First-principles data

* hydroxylated monoclinic HfO₂ (-111) with terminal OH, bridging OH and H₂O densities of 2.3, 2.3 and 2.3 nm⁻² respectively, reaction O-H* + Ti(OiPr)4 → O-Ti(OiPr)3* + iPrOH (first ligand exchange), 1.31 nm² cell: ωB97M-V//r²SCAN+rVV10 (remark: not checked against measurements) adsorption energy before reaction (negative if bound) -2.43 eV, reaction energy (from the separated reactants to the separated products) -1.97 eV, reaction energy (from the separated reactants to the separated products, at the best site found) -2.35 eV, reaction energy (from the separated reactants to the adsorbed products, before desorption) -2.03 eV
* amorphous 3:2:1 indium-gallium-zinc oxide, O atom (bonded to 2 In and 2 Ga; 3.36 Å from the defect) at an O vacancy holding one H (charge -1; as H on metal; the missing O was bonded to 1 In, 1 Ga and 1 Zn; nearest metals In at 1.7 Å, Ga at 1.8 Å, Ga at 2.7 Å, Ga at 3.1 Å and In at 3.7 Å): r²SCAN (remark: such values missed their lab check; a learned potential made the glass; metals trap two of the electrons, and in HSE06 such forms are almost never as stable as charge +1; includes a lasting rearrangement of the glass) quadrupole coupling C_Q of ¹⁷O 3.90 MHz, field-gradient asymmetry η 0.51
* gas-phase dissociative electron attachment e⁻ + BCpMe2 → BCpMe + CH3⁻: CCSD(T)//ωB97X-D3(BJ) (remark: not checked against measurements) thermochemical threshold energy at 0 K 4.11 eV
* N_O point defect close to the interface of amorphous Al₂O₃ on amorphous In₃GaZn₂O₈, 6.9 Å into the amorphous In3GaZn2O8 from interface 1, at a site bonded to 1 Ga + 1 In + 2 Zn: TASK (remark: one site in one model; shallow levels aren't counted; includes a wider rearrangement of the stack; a more oxidized form may be more stable) stable charge with the Fermi level at the VBM of amorphous In3GaZn2O8 5 e, stable charge with the Fermi level at the CBM of amorphous In3GaZn2O8 -1 e
* one manganese atom adsorbed on a 1T-phase PtSe₂ monolayer: HSE06+D3(BJ)//r²SCAN+rVV10 (remark: the same calculation in r2SCAN+rVV10 missed its lab check on metal adatoms; the adatom is metastable, as it's lower once it enters or rearranges the surface) adsorption energy from the free atom (negative if bound) -1.949 eV
* Cl on N's site beside a vacancy of N in free-standing monolayer h-BN: rev-vdW-DF2 (remark: a lower bound, as the guest's own compounds aren't counted; not checked against measurements) formation energy when neutral (B-rich, with Cl from Cl2 gas) 5.05 eV, formation energy when neutral (N-rich, with Cl from Cl2 gas) 10.15 eV
* Mg lattice diffusion in face-centred cubic Ir: PBEsol (remark: the same calculation in r2SCAN missed its lab check) energy of the substitutional Mg above the most stable state of Mg there 0.00 eV, energy of the pair of substitutional Mg and a vacancy on Ir sites above the most stable state of Mg there 1.84 eV
* gaseous Co(C2Me2)(CO)(NO), name: (2-butyne)(carbonyl)(nitrosyl)cobalt: binary-encounter-Bethe (BEB) theory on Hartree-Fock orbitals with an ωB97M-V threshold (remark: not checked against measurements; its ionization threshold is unsure; spin-contaminated) total electron-impact ionization cross section at 8 eV 0.0262 Å², total electron-impact ionization cross section at 10 eV 0.243 Å²
* amorphous In-Ga-O with In:Ga = 1:5, O atom (neighbours Ga at 1.88 Å (which has 4 O), Ga at 1.89 Å (4 O), Ga at 1.98 Å (4 O); 2.21 Å from the defect) at an O vacancy (charge +2; the missing O was bonded to 1 In and 2 Ga; nearest metals Ga at 2.1 Å, Ga at 2.4 Å, In at 2.5 Å, Ga at 3.6 Å and Ga at 3.6 Å): LAK ΔSCF on r²SCAN geometries (remark: not checked against measurements; a learned potential made the glass; includes a lasting rearrangement of the glass; without the cell's charged background, about 0.2 eV higher per unit of positive charge) core-level O 1s binding-energy shift (relative to its element's mean in the defect-free film) 1.07 eV
* bulk AlAs (F-43m) in which 1.56% of the arsenic sites are occupied by selenium (impurity density 3.4×10²⁰ cm⁻³), periodic array of neutral dopants, at the undoped r2SCAN lattice, no spin-orbit coupling: LAK on r²SCAN geometries (remark: the same calculation in HSE06 missed its lab check) optical effective mass (undoped host with as many electrons in rigid bands) 0.404 m_e, unscreened plasma energy (undoped host with as many electrons in rigid bands) 1.08 eV
* amorphous In-Zn-O with In:Zn = 1:1, In atom (bonded to 5 O; to 6 O without the defect; 2.81 Å from the defect) at an O vacancy (charge +2; the missing O was bonded to 2 In and 2 Zn; nearest metals Zn at 2.1 Å, Zn at 2.2 Å, In at 2.3 Å, In at 2.8 Å and In at 3.3 Å): LAK on r²SCAN geometries (remark: such values missed their lab check, which had only other elements; a learned potential made the glass) quadrupole coupling C_Q of ¹¹⁵In 187 MHz
* wurtzite GaN in P63mc, Sb on Ga's site, charge +1, 1 unpaired electron, no free-carrier scattering, 1e20 defects/cm³, averaged over directions: PBEsol (partly with r²SCAN force constants) + T-matrix and Boltzmann transport (remark: the same calculation in r2SCAN missed its lab check on dopants that give free carriers; the defect's scattering is probably a little low; leaves out scattering by the defect's spin or reorientation) lattice thermal conductivity at 300 K (with only the defect's force-constant change) 85.9 W/(m K)